At the PBE0-D3(BJ)/SMD//B3LYP-D4 level, aqueous-phase Si–N bond cleavage by H2O in the silicon nitride model cluster SiF₃-NHSi(OH)₃ (pure water, 3 explicit water molecules added, via the associative pathway) (remark: this method missed its lab check) shows a ΔG of the product complex vs. separated reactants (25 °C) of -53.2 kJ mol⁻¹.
According to r2SCAN-D4/SMD//B3LYP-D4, the aqueous cleavage of the Ge-O bond of Ge(OH)3-OSiH3 (a cluster model of SiGe's oxide) by H3PO4 (1 further explicit water, etchant at 1 mol/L, associative path) (remark: this method missed its lab check) has a ΔG of the product complex vs. separated reactants (25 °C) of 10.9 kJ mol⁻¹.
At the r2SCAN-D4/SMD//B3LYP-D4 level, the HF₂⁻-induced splitting of the Si–N bond of the water-solvated silicon nitride cluster Si(OH)₃-NHSiH₃ (1 extra explicit H2O, etchant concentration 1 mol/L, stepwise via adduct) (remark: this method missed its lab check; with so few waters the separated reactants lie too high, so the etchant seems too reactive) shows a ΔG of the product complex vs. separated reactants (25 °C) of -37.3 kJ mol⁻¹.
According to ωB97M-V/SMD//B3LYP-D4, H₃O⁺-promoted hydrolysis of the Si–O bond in the Ti silicate model cluster SiF₃-OTi(OH)₃ in water (explicit solvation by 3 further H2O, 1 mol dm⁻³ etchant, by an associative mechanism) (remark: this method missed its lab check; includes the metal's uptake of water; the metal may hold too few waters; forms with a further bridge, which can be much lower, were left out) has a ΔG of the product complex vs. separated reactants (25 °C) of 2.8 kJ mol⁻¹.
At the r2SCAN-D4/SMD//B3LYP-D4 level, the aqueous cleavage of the Ta-O bond of TaO(OH)2-OTaO(OH)2 (a cluster model of Ta2O5) by H2PO4⁻ (3 further explicit waters, etchant at 1 mol/L, a path on which the metal first binds the new group) (remark: this method missed its lab check; includes the metal's uptake of water; the metal may hold too few waters; forms with a further bridge, which can be much lower, were left out) shows a ΔG of the product complex vs. separated reactants (25 °C) of -83.6 kJ mol⁻¹.
At the ωB97M-V/C-PCM//B3LYP-D4 level, F⁻-mediated splitting of TaO(OH)₂-OTaO(OH)₂ (Ta₂O₅ model cluster) at its Ta–O bond under aqueous conditions (4 additional explicit H₂O, etchant at 1 mol L⁻¹, path starting with binding of the new group at the metal center) (remark: this method missed its lab check; includes the metal's uptake of water; the metal may hold too few waters; forms with a further bridge, which can be much lower, were left out) shows a ΔG of the product complex vs. separated reactants (25 °C) of -167.2 kJ mol⁻¹.
At the PBE0-D3(BJ)/SMD//B3LYP-D4 level, the aqueous cleavage of the In-O bond of In(OH)2(H2O)-OGa(OH)2(H2O) (a cluster model of an oxide of In, Ga, Zn or Sn, such as IGZO or ITO) by H2O2 (keeping its O-O bond) (3 additional explicit H₂O, etchant at 1 mol L⁻¹, path starting with binding of the new group at the metal center) (remark: this method missed its lab check; includes the metal's uptake of water; the metal may hold too few waters; forms with a further bridge, which can be much lower, were left out) shows a ΔG of the product complex vs. separated reactants (25 °C) of -20.4 kJ mol⁻¹.
At the ωB97M-V/SMD//B3LYP-D4 level, the splitting of Si(OH)₃-GeH₃ (model cluster for SiGe) at its Si–Ge bond by the OH⁻ anion together with the N(CH₃)₄⁺ cation in aqueous medium (associative reaction path, 1 M etchant as a preformed complex, 3 added explicit waters) (remark: this method missed its lab check) shows a ΔG of the product complex vs. separated reactants (25 °C) of -114.6 kJ mol⁻¹.